Simulation summary

Crystal; Space group; Case; Method; Result
ordered Sc0.6Al0.4N; R-3m; +1.5% uniaxial strain along [11-20], other dimensions held; PBE; "mean NN distance 2.153 Å; min. N–1NN distance 2.105 Å; maximum first-shell N–neighbour separation r_max 2.235 Å"
VOF3 (vanadyl trifluoride); P2_1/c; +1.5% biaxial strain in the (010) plane, other dimensions held; PBE+D3(BJ); "mean NN distance 1.715 Å; min. V–1NN distance 1.572 Å; maximum first-shell V–neighbour separation r_max 1.887 Å"
TiVO4; P-42_1m; +1.5% biaxial strain in the (001) plane, other dimensions held; PBEsol; "mean NN distance 1.898 Å; min. O–1NN distance 1.874 Å; maximum first-shell O–neighbour separation r_max 2.003 Å"
RuCoPdNi; Pmmm; +3% biaxial strain in the (001) plane, other dimensions held; PBE; "mean NN distance 2.664 Å; min. Ni–1NN distance 2.664 Å; maximum first-shell Ni–neighbour separation r_max 2.749 Å"
Ti3Sn3S2O2; C2; on the lattice of Ti3Ge3S2O2; PBE; "mean NN distance 2.217 Å; first-shell ⟨d⟩ at the Sn site 2.700 Å"
WO2 (tungsten(IV) oxide); -; free-standing 2D crystal; PBEsol; "mean NN distance 2.035 Å; thickness between the outermost atoms 2.458 Å; lattice constant a 2.809 Å; mean bond length between the O site and its 3 nearest neighbours 2.035 Å"
LiBiO3; R-3c; on the lattice of LiNbO3; PBEsol; "mean NN distance 1.834 Å; mean bond length between the Bi site and its 6 nearest neighbours 2.046 Å"
HfTi4C2N3; R3m; +1% biaxial strain in the (0001) plane, other dimensions held; r²SCAN; "mean NN distance 2.168 Å; min. Ti–1NN distance 2.140 Å; maximum first-shell Ti–neighbour separation r_max 2.207 Å"
ZnSe2 (zinc diselenide); Pa-3; on the lattice of CdSe2; PBEsol; "mean NN distance 2.537 Å; mean bond length between the Zn site and its 6 nearest neighbours 2.790 Å"
TaRhSe4; -; free-standing 2D crystal; PBEsol; "mean NN distance 2.494 Å; thickness between the outermost atoms 3.589 Å; lattice constant a 3.510 Å; unit-cell edge length b 11.66 Å; mean bond length between the Se site and its 3 nearest neighbours 2.535 Å"
Ga5AlP6; P3m1; +2.25% shear strain between [0001] and [1-100]; PBEsol; "mean NN distance 2.353 Å; min. Al–1NN distance 2.355 Å; maximum first-shell Al–neighbour separation r_max 2.366 Å"
TlGa2P3; I-4m2; on the lattice of TlIn2P3; PBE; "mean NN distance 2.570 Å; mean bond length between the Ga site and its 4 nearest neighbours 2.541 Å"
wurtzite AlAs; P63mc; on the lattice of GaAs; r²SCAN; "mean NN distance 2.451 Å; mean bond length between the Al site and its 4 nearest neighbours 2.454 Å"
ZnGaAlO4; Imma; +4.5% biaxial strain in the (100) plane, other dimensions held; r²SCAN; "mean NN distance 1.985 Å; min. O–1NN distance 1.956 Å; maximum first-shell O–neighbour separation r_max 2.076 Å"
Ti2MoReSeS7; -; free-standing 2D crystal; PBEsol; "mean NN distance 2.391 Å; thickness between the outermost atoms 3.278 Å; lattice constant a 3.207 Å; unit-cell edge length b 11.15 Å; mean bond length between the Ti site and its 6 nearest neighbours 2.409 Å"
MoAs; I41md; on the lattice of NbAs; PBEsol; "mean NN distance 2.606 Å; mean bond length between the Mo site and its 6 nearest neighbours 2.607 Å"
Pb2Si4C3Ge3; P3m1; on the lattice of Sn2Si4C3Ge3; rev-vdW-DF2; "mean NN distance 2.186 Å; first-shell ⟨d⟩ at the Pb site 3.114 Å"
PdFe; P4/mmm; on the lattice of NiFe; PBEsol; "mean NN distance 2.467 Å; mean bond length between the Pd site and its 12 nearest neighbours 2.478 Å"
MgSnO2; P4mm; on the lattice of CdSnO2; rev-vdW-DF2; "mean NN distance 2.087 Å; mean bond length between the Mg site and its 4 nearest neighbours 2.032 Å"
ordered Ga0.75Al0.25As; P-4m2; +2% biaxial strain in the (001) plane, other dimensions held; PBEsol; "mean NN distance 2.495 Å; min. Ga–1NN distance 2.497 Å; maximum first-shell Ga–neighbour separation r_max 2.501 Å"
VO2 (vanadium(IV) oxide); P4_2/mnm; on the lattice of NbO2; LDA; "mean NN distance 1.924 Å; mean bond length between the V site and its 6 nearest neighbours 2.008 Å"
GeSi2C3; P6_3mc; on the lattice of TiSi2C3; PBEsol; "mean NN distance 1.920 Å; mean bond length between the Ge site and its 4 nearest neighbours 1.971 Å"
Cu2CaO2; C2/c; on the lattice of Cu2PbO2; PBE; "mean NN distance 1.963 Å; mean bond length between the Ca site and its 4 nearest neighbours 2.321 Å"
SnSeTe; -; free-standing 2D crystal, on the lattice of MoSeTe; PBEsol; "mean NN distance 2.966 Å; thickness between the outermost atoms 5.005 Å; mean bond length between the Sn site and its 6 nearest neighbours 3.068 Å"
PbBe2Ge2; P4/nmm; +4.5% uniaxial strain along [100], other dimensions held; LDA; "mean NN distance 2.527 Å; min. Pb–1NN distance 3.103 Å; maximum first-shell Pb–neighbour separation r_max 3.374 Å"
ordered Ga0.6Al0.4As0.2Sb0.8; Imm2; +2.25% shear strain between [100] and [001]; PBEsol; "mean NN distance 2.599 Å; min. Sb–1NN distance 2.622 Å; maximum first-shell Sb–neighbour separation r_max 2.665 Å"
KNaPdH4; I-4m2; on the lattice of NaAgPdH4; PBE; "mean NN distance 1.854 Å; mean bond length between the K site and its 8 nearest neighbours 2.394 Å"
CaCdO2; Pmma; on the lattice of CaPbO2; PBEsol; "mean NN distance 2.416 Å; mean bond length between the Cd site and its 5 nearest neighbours 2.444 Å"
NbMo3Se8; P-6m2; on the lattice of NbMo3S8; rev-vdW-DF2; "mean NN distance 2.517 Å; mean bond length between the Se site and its 3 nearest neighbours 2.517 Å"
PdTiMoSe6; -; sheet, +1.2% biaxial strain in its plane; PBE; "mean NN distance 2.532 Å; thickness between the outermost atoms 3.853 Å; min. Pd–1NN distance 2.472 Å; maximum first-shell Pd–neighbour separation r_max 2.493 Å"
ordered Cd0.5Zn0.5Br2; -; free-standing 2D crystal, on the lattice of CdZnCl4; PBEsol; "mean NN distance 2.611 Å; thickness between the outermost atoms 3.263 Å; mean bond length between the Br site and its 3 nearest neighbours 2.650 Å"
MgSnBr6; -; sheet; PBE; "mean NN distance 2.664 Å; thickness between the outermost atoms 3.081 Å; lattice constant a 6.809 Å; mean bond length between the Mg site and its 6 nearest neighbours 2.698 Å"